DFT results

Compound & Symmetry & Case & Functional & Calculated band gap [eV] & experiment \\
\hline
AgYS$_2$O$_8$ & C2/m, no. 12 & - & r²SCAN & 3.9 & - \\
FeCo$_2$Ge & P4/mmm, no. 123 & +1.6% biaxial strain in the (001) plane & WC & 0.0 & - \\
S & P4$_1$2$_1$2, no. 92 & at 4 GPa & HSE06+D3(BJ) & 0.0 & S (Fddd) at ambient pressure: band gap 2.5 eV \\
RuAsSe & P2$_1$/c, no. 14 & on the lattice of FeAsSe & HSE & 1.4 & - \\